compound  space group  method  result  experiment
GaNdO3  #62  BEEF-vdW  ΔEf -2.63 eV atom⁻¹  -
TiCl4  #14  PBE+D3  ΔEf -1.67 eV atom⁻¹  -
cubic Laves phase Co2Nb  -  DFT-PBEsol  cell length a 6.647 Å  a = 6.777 Å (MgCu2 type)
BaV2O6·H2O  #19  MS2, Reuss's bound, as under hydrostatic pressure  bulk modulus B0 30 GPa  -
orthorhombic CrAg2O4  -  r²SCAN0  ΔEf -0.93 eV atom⁻¹  formation enthalpy -712 kJ/mol, or -1.05 eV/atom (298 K)
Co3LuB2  #191  vdW-DF3-opt2  speed of sound for longitudinal waves 6.39 km/s; transverse elastic wave velocity 3.68 km/s; Debye temperature θD 556 K  Debye temperature 476 K (calorimetric, specific heat)
inverse spinel Fe2NiO4  #74  B3LYP  atomic volume 10.6 Å^3/atom  -
InI  #63  r²SCANh  electronic contribution to the dielectric constant 7.73  electronic permittivity 7.7